* tetragonal Rb$_{2}$O$_{8}$IBr (I$\bar{4}$m2), at 5 GPa: DFT-HSE06 change in volume -15.71 %
* orthorhombic Pb$_{2}$CdS$_{2}$Se (Imm2), +0.75% shear strain between [001] and [100]: DFT-HSE06 mean distance to the nearest neighbour 2.795 Å, shortest distance from S to its first shell of neighbours 2.682 Å, longest distance from S to its first shell of neighbours 3.090 Å
* orthorhombic chromium disulfide (Fmm2): r2SCAN+D3(BJ) volume 16.3 Å³ per atom
* orthorhombic FeRu$_{3}$ (Pmm2): DFT-PBEsol volume 12.6 Å³ per atom
* monoclinic BaCu$_{2}$InSe$_{3}$S (Cm), -1.5% uniaxial strain along [010]: DFT-r2SCAN density of states within about 0.2 eV of the Fermi level 0.397 states/eV per atom, energy relative to the unstrained cell 1.253 meV/atom, uniaxial stress, positive in tension -1.009 GPa
* monoclinic Li$_{2}$Se$_{2}$SbPS$_{2}$ (Pm), on the lattice of Li2Se2AsPS2: DFT-HSE06 density of states within about 0.4 eV of the Fermi level 0.029 states/eV per atom
* orthorhombic CrAu$_{2}$ (Pnma), at 6 GPa: DFT-HSE06 net magnetic moment 0.00 μB per atom
* tetragonal Zr$_{2}$WSi$_{2}$ (P4/mbm), +0.8% biaxial strain in the (001) plane: rev-vdW-DF2 volume 17.1 Å³ per atom
* TaNbWMo (P4222): PET-OMat-S (machine-learned potential) transverse speed of sound in a polycrystal 2.103 km/s, elastic Debye temperature 274.8 K
* hexagonal molybdenum(IV) telluride (P$\bar{6}$m2): DFT-HSE06 calculated band gap 1.29 eV [experimental value: MoTe2 (2H, P63/mmc): band gap = 1.0 eV (indirect, bulk)]
* rhombohedral KNaSrCaBr$_{6}$ (R3): rMS-RPBEl (remark: doubtful: it includes the strain energy of another functional's geometry) formation energy -1.94 eV per atom
* monoclinic CdI$_{3}$ (C2), +0.8% biaxial strain in the (100) plane: DFT-PBEsol volume 43.5 Å³ per atom
* triclinic CH$_{7}$F$_{5}$N$_{6}$O$_{2}$S (P$\bar{1}$), at 3 GPa: rVV10 mean electron effective mass 3.45 electron masses
* orthorhombic CsUCuSe$_{3}$ (Cmcm): SOGGA11 net magnetic moment 0.33 μB per atom
* hexagonal Co$_{4}$ZnGaN$_{2}$ (P$\bar{6}$m2): MS0 (remark: doubtful: it includes the strain energy of another functional's geometry) formation energy -0.02 eV per atom
* Ta4Ga3Al (Pmm2): DFT-PBEsol volume 16.0 Å³ per atom